AgBrCl (P2₁/m, no. 11) / GFN1-xTB (tight binding) (remark: doubtful: it relaxed to a cell whose proportions differ from the given one's by over 8%) / softest optical mode frequency at q = 0 (negative if unstable) 27.15 cm⁻¹